## LuRhAu2 in P4/mmm
PET-OMat-S (machine-learned potential) results
softest optical mode frequency at q = 0 (negative if unstable): 92.49 cm-1

## Mg2SnGeN4 in Pc
r2SCAN+D3(BJ)-ATM results
mean high-frequency relative permittivity: 5.053
orientationally averaged refractive index in the long-wavelength limit: 2.248

## ordered Cd0.5Zn0.5Se in I-42d
GAM results
E_f: -0.5 eV per atom

## LaAlO3 in Imma, lattice parameters set to YAlO3 values
DFT-PBEsol results
remark: without LO-TO splitting
highest optical phonon frequency at Γ: 837 cm-1

## NaRbTa2S4 in P-3m1
hybrid DFT (HSE06) results
calculated E_gap: 1.2 eV

## MgMn4Se2Te3 in I-4m2
SevenNet-0 (machine-learned potential) results
softest optical mode frequency at q = 0 (negative if unstable): 31.94 cm-1

## Gd2ScInO in P4/mmm
SevenNet-l3i5 (machine-learned potential) results
remark: not the ground state
bulk elastic modulus: 84 GPa

## MgBe2P2 in P-3m1
PET-OMat-S (machine-learned potential) results
average volume per atom: 14 Å^3/atom

## Au2AsPO8 in C2, under uniaxial strain of +3.6% in the [010] direction
DFT-PBEsol results
remark: without LO-TO splitting
highest optical phonon frequency at Γ: 1010 cm-1

## Ru2PtCuAl4 in C222
DFT (r2SCAN) results
electron-phonon coupling constant λ: 0.330
300 K electron mean free path: 5.162 nm

## CdHg3Zn2Se6 in Cm
DFT-PBEsol results
calculated E_gap: 0.0 eV

## eta-AuSn4 in Ccce, -0.8% uniaxial strain along [001]
DFT (r2SCAN) results
remark: without LO-TO splitting
highest optical phonon frequency at Γ: 137 cm-1

## TaWMoP3 in R3
vdW-DF-cx results
remark: doubtful: it includes the strain energy of another functional's geometry
E_f: -0.7 eV per atom

## CaBiAsO6 in P312
DFT-PBEsol results
bulk elastic modulus: 102 GPa

## Ca3AsFBr2 in P4/mmm
DFT-PBEsol results
E_f: -2.1 eV per atom

## SrHfF6 in Fm-3m, initial space group: Fm-3m
hybrid DFT (HSE06) results
remark: doubtful: it includes the strain energy of another functional's geometry
E_f: -4.0 eV per atom